Calculated properties

Crystal & Case & Method & Remark & Result \\
\hline
the aqueous equilibrium [Y(HSO4)(H2O)8]²⁺ ⇌ [Y(SO4)(H2O)7]⁺ + H2O + H⁺ & ligand, in any protonation state: sulfate & r²SCAN-D4/SMD//B3LYP-D4 with 12 explicit outer waters & the same calculation in ωB97M-V/SMD missed its lab check; the method's mean absolute error on like measurements is 2.6 log units & acid ionization constant (pK_a) at 25 °C -5.8 \\
CO-precovered Mo(110) (10.7 CO per nm²) with adsorbed MoOF4 & 1.12 nm² surface supercell & optB88-vdW//rev-vdW-DF2 & the same calculation in rev-vdW-DF2 missed its lab check on clean surfaces; a ligand has nearly left the adsorbed molecule & adsorption energy E_ads (negative = bound) -1.05 eV \\
AlSb (F-43m) with 6.25% of the Al atoms replaced by Be (1.1×10²¹ cm⁻³) & ordered neutral dopants, r2SCAN+rVV10 lattice parameters of the pristine host, spin-orbit coupling neglected & r2SCAN & not checked against measurements & dopant-induced VB edge shift (host-core reference) 0.126 eV; fraction of spectral weight preserved at the valence band edge 99 %; Be character of the VBM 1.2 %; dopant-induced CB edge shift (host-core reference) 0.099 eV; remaining spectral weight at the bottom of the conduction band 99 %; projection of the CBM state onto Be 1.3 % \\
amorphous SiO2 on amorphous InGaZnO4 (model 2) & O atom (bonded to 1 Si at 1.67 Å, 1 Zn at 1.89 Å and 1 In at 2.08 Å; 2.6 Å from the defect's centre; 0.5 Å into the amorphous SiO2 from the interface) at an O vacancy with added 2 F (charge 0; 1.8 Å into the amorphous SiO2 from the interface) in a stack & HSE06 ΔSCF & atoms' shifts narrowly missed their lab check; one small model of the interface; includes this model's interface dipole & ΔBE(O 1s) vs. the interior mean of defect-free amorphous InGaZnO4 0.57 eV \\
aqueous conversion of [Ge(C2H5NO2)(OH)(H2O)]⁺ (trigonal pyramidal, singlet, ligand bound by 1 carboxyl O, protonated at amine N) to [Ge(C2H4NO2)(H2O)]⁺ (trigonal pyramidal, singlet, ligand bound by 1 amine N and 1 carboxyl O) & balanced by liquid water; ligand, in any protonation state: glycinate & PBE0-D3(BJ)/SMD//B3LYP-D4 with no outer waters & not checked against measurements & Gibbs energy change under standard-state conditions at 25 °C 4.6 kJ/mol \\
the aqueous oxidation of the In-As bond of In(OH)2(H2O)-AsH2 (a cluster model of InAs) by H2O2 & 3 further explicit waters, etchant at 1 mol/L, multistep oxidation & ωB97M-V/SMD//B3LYP-D4 & this method missed its lab check; includes the metal's uptake of water; the metal may hold too few waters & Gibbs energy of the intermediate relative to the separated reactants (with the bond whole and no new group other than water on the metal after the oxidant has split, 25 °C) -264.8 kJ/mol; G(TS2) − G(separated reactants) for the In–As bond-breaking step at 25 °C -263.3 kJ/mol \\
GaN in the flat-layer P6_3/mmc-type hexagonal structure (planarity imposed), with Li on 2.08% and Ti on 4.17% of cation sites & cell and ions relaxed to zero stress, single Ga45Ti2LiN48 SQS cell & HSE06 on r²SCAN+rVV10 geometries & this method missed its lab check & theoretical band-gap energy (counting any defect levels) 2.76 eV \\
Al(C2H5)2I adsorbate on Al/Cu-terminated η2-CuAl(001) slab (axes b < c < a) & - & detailed balance with unit sticking on rev-vdW-DF2 & this method missed its lab check on binding energies & log10(k_des/s⁻¹) at 200 °C -1.6; log10(k_des/s⁻¹) at 300 °C 1.8; log10(k_des/s⁻¹) at 400 °C 4.1 \\
Sr-site co-doped Ruddlesden-Popper Sr4Ti3O10 (1 La + 1 Na per 2-formula-unit cell) & space group P1, fully optimized lattice, most stable atomic arrangement found & r²SCAN+rVV10 & not checked against measurements; the Ruddlesden-Popper cell can't hold tilts that may lower it & relative contribution of O orbitals to the VB edge 0.97; normalized projection of the CBM onto Ti atoms 0.95 \\
bare Pd(111) surface & Cl atom (in Cl4Mo; bonded to Mo, and to Pd of the surface; one of 4 alike) of the adsorbed product of the step MoCl5 → MoCl4* + Cl*, adsorbed at a surface density of 0.95 × 10¹⁴ per cm² & RPBE ΔSCF on r²SCAN+rVV10 geometries & its lab check passed, but had no case like this; may be in another magnetic state; the product may have lower forms & BE(Cl 2p3/2) relative to the Fermi edge with single-line experimental calibration 197.96 eV \\
OH-terminated α-cristobalite SiO2(101) with 4.9 single Si-OH groups per nm² & band of the C-H stretch of CH bonded to two O (one mode per cell) at the reacting site after the step O-HfCl3* + HCOOH → O-HfCl2(O2CH)* + HCl (earlier: HfCl4 binds at O-H and loses Cl as HCl), 1.6 nm² supercell & PBEsol & such values missed their lab check in r2SCAN+rVV10; another conformer than in r2SCAN+rVV10; the product may have lower forms & harmonic frequency ω 2993 1/cm \\
bare, distorted (100) surface of cubic TaN & Si atom (bonded to H and 3 N, and to N of the surface) of intact adsorbed SiH(NMe2)3, adsorbed at a surface density of 0.65 × 10¹⁴ per cm² & r²SCAN ΔSCF on r²SCAN+rVV10 geometries & its lab check passed, but had no case like this; the thin slab distorts; the surface is metastable, as it has a lower form; the slab is probably too thin, so it may be 0.4 eV off & BE(Si 2p3/2) relative to the Fermi edge with single-line experimental calibration 101.95 eV \\